| formula | symmetry | system | functional | remark | result |
|---|---|---|---|---|---|
| Sr2AsI | - | (11-20) thin film, ca. 9 Å thick, in the ordered crystal's own setting, outermost As sites occupied by Sb | HSE06 | - | calculated Eg 1.6 eV |
| CoNi2Al4 | R-3m | (0001) surface, 12.9 Å film | HSE06 | doubtful: it includes the strain energy of another functional's geometry | specific surface energy 1.8 J m-2 |
| HfTaSe (hafnium tantalum selenide) | P4/nmm | 2D sheet, 1-layer-thick film | vdW-DF3-opt2 | - | electron work function 4.3 eV |
| BaCu4P2 (barium copper phosphide) | C2/m | As atom occupying a P lattice site (AsP), substituted fraction x = 1/10 | PET-MAD-S 1.6 (machine-learned potential) | - | substitution energy E_sub 0.2 eV |
| CaVGe3 (calcium vanadium germanide) | P6_3/mmc | (10-10) surface plane, slab thickness = 10.6 Å | LDA | - | electron work function 4.1 eV |
| Cu7Al3 | C2/m | (100) surface, 12.8 Å film | PBEsol | - | specific surface energy 1.8 J m-2 |
| La4PdZn | P4/mcc | (101) surface, 9.3 Å film | HSE06 | doubtful: it includes the strain energy of another functional's geometry | specific surface energy 0.7 J m-2 |
| Pd-Au-In compound PdAu14In | Amm2 | neutral H at an interstitial site (H_{i}), supercell size: 32 atoms, reference: pure elements | SevenNet-0 (machine-learned potential) | - | E_form 0.4 eV |
| Ta6Cr5Mn | Immm | (001) surface, 13.0 Å film | HSE06 | - | electron work function 4.9 eV |
| ZrS2I2 | C2/m | 2D sheet, thickness of 2 layers | TASK | - | electron affinity (EA) 4.3 eV |
| lithium arsenide (0001) surface | P6_3/mmc | slab thickness = 11.7 Å | PBEsol+D3(BJ) | - | specific surface energy 0.9 J m-2 |
| Y-Au compound YAu3 | Pmmn | Ga atom occupying an Au lattice site (GaAu) (site 1 of 2), substituted fraction x = 1/24 | r2SCAN+SOC | doubtful: it includes the strain energy of another functional's geometry | substitution energy E_sub 0.2 eV |
| Ba2Y2Bi2S | I4/mmm | (100) surface, 10.3 Å film | r2SCAN | - | electron work function 2.6 eV |
| Nb3Au2 | I4/mmm | Zn substituting for Au, 1 in 10 | r2SCAN+D3(BJ)-ATM+SOC | - | substitution energy E_sub 0.3 eV |
| Ba5As2 | C2/c | - | HSE06 | doubtful: it includes the strain energy of another functional's geometry | ΔHf -0.8 eV per atom |
| SnFBr | P21/m | sheet, 1 layer | r2SCAN+rVV10 | doubtful: the cells may differ in a second way, such as a distortion that only some of them made, so their differences needn't come from the stated change | valence band maximum below the vacuum level 6.1 eV |